Simulation summary

monoclinic Ti$_{5}$WC$_{5}$ (C2/m) was studied in DFT (r2SCAN), where its Im ε$_{inter}$ at ħω = 3 eV equals 14 and its Im ε$_{inter}$ at ħω = 5 eV equals 10.
Within DFT (r2SCAN), tetragonal HfZrBi (P4/nmm) is found to have an Im ε$_{inter}$ at ħω = 3 eV of 13 and an Im ε$_{inter}$ at ħω = 5 eV of 11.
Within DFT (r2SCAN), Sc4BBr5 (C2/m) is found to have an Im ε$_{inter}$ at ħω = 3 eV of 2.9 and an Im ε$_{inter}$ at ħω = 5 eV of 2.4.
Y8PtSe4S3 (R-3m) was studied in DFT (r2SCAN), where its Im ε$_{inter}$ at ħω = 0.5 eV equals 39, its Im ε$_{inter}$ at ħω = 0.75 eV equals 39, its Im ε$_{inter}$ at ħω = 1 eV equals 27, its Im ε$_{inter}$ at ħω = 1.25 eV equals 16, its Im ε$_{inter}$ at ħω = 1.5 eV equals 9.8 and its Im ε$_{inter}$ at ħω = 2 eV equals 6.0.
Within DFT (r2SCAN), cubic TaRh$_{2}$Cu (Fm$\bar{3}$m) is found to have an Im ε$_{inter}$ at ħω = 0.5 eV of 37, an Im ε$_{inter}$ at ħω = 0.75 eV of 44, an Im ε$_{inter}$ at ħω = 1 eV of 49, an Im ε$_{inter}$ at ħω = 1.25 eV of 44, an Im ε$_{inter}$ at ħω = 1.5 eV of 35 and an Im ε$_{inter}$ at ħω = 2 eV of 12.
Within DFT (r2SCAN), tetragonal LaCu$_{2}$GeP (P4/nmm) is found to have an Im ε$_{inter}$ at ħω = 3 eV of 15 and an Im ε$_{inter}$ at ħω = 5 eV of 8.5.
tetragonal MoPt$_{6}$Zn (P4/mmm) was studied in DFT (r2SCAN), where its Im ε$_{inter}$ at ħω = 0.5 eV equals 65, its Im ε$_{inter}$ at ħω = 0.75 eV equals 69, its Im ε$_{inter}$ at ħω = 1 eV equals 59, its Im ε$_{inter}$ at ħω = 1.25 eV equals 55, its Im ε$_{inter}$ at ħω = 1.5 eV equals 47 and its Im ε$_{inter}$ at ħω = 2 eV equals 47.
Hf2Ni4AlSi3 (P-4m2) was studied in DFT (r2SCAN), where its Im ε$_{inter}$ at ħω = 3 eV equals 14 and its Im ε$_{inter}$ at ħω = 5 eV equals 9.3.
hexagonal YAgIn (P6$_{3}$/mmc) was studied in DFT (r2SCAN), where its Im ε$_{inter}$ at ħω = 0.5 eV equals 17, its Im ε$_{inter}$ at ħω = 0.75 eV equals 16, its Im ε$_{inter}$ at ħω = 1 eV equals 21, its Im ε$_{inter}$ at ħω = 1.25 eV equals 17, its Im ε$_{inter}$ at ħω = 1.5 eV equals 18 and its Im ε$_{inter}$ at ħω = 2 eV equals 11.
Within DFT (r2SCAN), orthorhombic TaMnFe (Imma) is found to have an Im ε$_{inter}$ at ħω = 3 eV of 19 and an Im ε$_{inter}$ at ħω = 5 eV of 11.
orthorhombic MgAuZn$_{4}$ (Cmcm) was studied in DFT (r2SCAN), where its Im ε$_{inter}$ at ħω = 3 eV equals 8.4 and its Im ε$_{inter}$ at ħω = 5 eV equals 2.5.
trigonal Zr$_{3}$NbAl$_{2}$C$_{2}$ (P3m1) was studied in DFT (r2SCAN), where its Im ε$_{inter}$ at ħω = 0.5 eV equals 44, its Im ε$_{inter}$ at ħω = 0.75 eV equals 33, its Im ε$_{inter}$ at ħω = 1 eV equals 25, its Im ε$_{inter}$ at ħω = 1.25 eV equals 23, its Im ε$_{inter}$ at ħω = 1.5 eV equals 21 and its Im ε$_{inter}$ at ħω = 2 eV equals 15.